{"compound": "monoclinic VBSeS3", "space_group": "C2/m", "method": "r2SCAN+rVV10", "cell volume per atom [A^3/atom]": 19.0}
{"compound": "monoclinic GeW2O7", "space_group": "C2", "method": "r2SCAN+U+rVV10", "cell volume per atom [A^3/atom]": 11.0}
{"compound": "cubic Sc4MgMn(100)", "space_group": "F-43m", "method": "r²SCAN", "surface energy per unit area [J/m2]": 1.15}
{"compound": "tetragonal In2SnTe(110)", "space_group": "I-42d", "method": "r2SCAN+rVV10", "surface energy per unit area [J/m2]": 0.48}
{"compound": "orthorhombic NiZrWN4", "space_group": "Pnma", "method": "r²SCAN", "enthalpy of formation [eV/atom]": -0.71}
{"compound": "Ba6In4NOF25", "space_group": "Pm", "method": "r²SCAN", "crystallographic density D_x [g/cc]": 5.47, "energy relative to competing phases [meV per atom]": 51, "atomisation energy per atom [eV/atom]": 4.69}
{"compound": "monoclinic Cu6Tc5O16", "space_group": "C2", "method": "r2SCAN+U+rVV10", "remark": "the magnetic order is undecided", "maximum local magnetic moment [μ_B]": 1.41, "μ_0M [T]": 0.00}
{"compound": "orthorhombic PtAlNbO6", "space_group": "Pbcn", "method": "r²SCAN", "magnetic moment per atom [μ_B/atom]": 0.00}
{"compound": "cubic V2WMo", "space_group": "F-43m", "method": "r²SCAN", "magnetic moment per atom [μ_B/atom]": 0.00}
{"compound": "hexagonal Ca3RhBi3", "space_group": "P-6m2", "method": "r²SCAN", "cell volume per atom [A^3/atom]": 29.4}
{"compound": "tetragonal BaSb2Te4", "space_group": "I-42d", "method": "HSEsol", "theoretical bandgap energy [eV]": 1.42}
{"compound": "rhombohedral Hf2Ta4Co6Si", "space_group": "R-3m", "system": "double counting: fixed, bands: r2scan, kelvin: 600", "method": "r2SCAN+DMFT at 600 K with a fixed double counting", "minimum of the magnetic-ion character at the VBM and at the CBM (DMFT, 0 if gapless or if the gap is set by a wide band) [%]": 0.00}
{"compound": "monoclinic Na3Cu3O4", "space_group": "C2/m", "method": "r2SCAN+U", "theoretical direct gap E_g^dir [eV]": 1.94}
{"compound": "monoclinic Ni2Pd16B3", "space_group": "C2/m", "method": "r²SCAN", "cell volume per atom [A^3/atom]": 13.7}
{"compound": "orthorhombic Fe2SiO3Se", "space_group": "Cmcm", "method": "r2SCAN+rVV10", "cell volume per atom [A^3/atom]": 15.5}
{"compound": "monoclinic Ca2Os2O7", "space_group": "C2", "method": "r²SCAN", "crystallographic density D_x [g/cc]": 7.07, "energy relative to competing phases [meV per atom]": -32, "atomisation energy per atom [eV/atom]": 5.68}
{"compound": "monoclinic Co2RhSi", "space_group": "P2_1/m", "method": "r²SCAN", "crystallographic density D_x [g/cc]": 8.77, "energy relative to competing phases [meV per atom]": 41, "atomisation energy per atom [eV/atom]": 5.29, "DOS(E_F) [per eV per atom]": 0.61}
{"compound": "tetragonal AcFeNiGe2", "space_group": "I-4m2", "method": "r²SCAN", "crystallographic density D_x [g/cc]": 8.52, "energy relative to competing phases [meV per atom]": 77, "atomisation energy per atom [eV/atom]": 4.62, "DOS(E_F) [per eV per atom]": 0.80}
{"compound": "triclinic Pt3C", "space_group": "P-1", "method": "r²SCAN", "crystallographic density D_x [g/cc]": 18.10, "energy relative to competing phases [meV per atom]": 66, "atomisation energy per atom [eV/atom]": 6.10, "DOS(E_F) [per eV per atom]": 1.24}
{"compound": "hexagonal Th3Mo2Os5", "space_group": "P-6m2", "method": "r²SCAN", "cell volume per atom [A^3/atom]": 19.2}
{"compound": "rhombohedral CdCoS2", "space_group": "R3m", "method": "r²SCAN", "bulk modulus B_0 [GPa]": 65}
{"compound": "orthorhombic Y2MoN3", "space_group": "Pmc2_1", "method": "r²SCAN", "crystallographic density D_x [g/cc]": 6.82, "energy relative to competing phases [meV per atom]": 71, "atomisation energy per atom [eV/atom]": 6.16, "DOS(E_F) [per eV per atom]": 0.16}
{"compound": "rhombohedral SbTe3", "space_group": "R-3m", "method": "r2SCAN+rVV10", "theoretical direct gap E_g^dir [eV]": 0.29}
{"compound": "monoclinic MgZn2Be2Te5", "space_group": "Pc", "method": "r2SCAN+rVV10", "enthalpy of formation [eV/atom]": -0.58}
{"compound": "orthorhombic Y3Rh2Ge", "space_group": "Pnma", "method": "r²SCAN", "enthalpy of formation [eV/atom]": -0.81}
{"compound": "tetragonal ScTi2VRu8Ge3As", "space_group": "P4/mmm", "method": "r²SCAN", "shear modulus [GPa]": 124, "Young modulus [GPa]": 316}
{"compound": "Mg2VO3", "space_group": "Cm", "method": "r2SCAN+U", "shear modulus [GPa]": 125, "Young modulus [GPa]": 302}
{"compound": "rhombohedral SrNi4O8", "space_group": "R-3m", "method": "r2SCAN+U", "spin-spiral stabilization energy relative to the most stable collinear configuration [meV per magnetic atom]": 0.0, "relative reduction in the energy cost of a spin twist due to competing magnetic couplings [%]": 0.00, "spin-spiral turn angle between the closest neighbors that turn, measured from collinear alignment [deg]": 0.00, "twist rate of the spin spiral [° per nm]": 0}
{"compound": "Ca4Nd4Cu3Al2O16", "space_group": "I4/mmm", "method": "HSE06", "remark": "4f levels left out", "theoretical direct gap E_g^dir [eV]": 2.69}
{"compound": "monoclinic Na2NiTi6N9", "space_group": "C2/m", "method": "r²SCAN", "shear modulus [GPa]": 86, "Young modulus [GPa]": 223}
{"compound": "cubic Mo(N3)3", "space_group": "Pm-3m", "system": "double counting: following, bands: r2scan, kelvin: 600", "method": "r2SCAN+DMFT at 600 K, paramagnetic", "DMFT spectral gap in the paramagnetic state [eV]": 0.0, "DMFT mass renormalization": 1.26, "γ per formula unit (DMFT) [mJ/(mol K²)]": 9.4, "largest long-lived local moment along one axis in paramagnetic DMFT [μ_B]": 0.42, "largest equal-time local moment along one axis in DMFT [μ_B]": 1.75}
{"compound": "Zn4PF5", "space_group": "P21", "method": "r2SCAN+rVV10", "enthalpy of formation [eV/atom]": -1.98}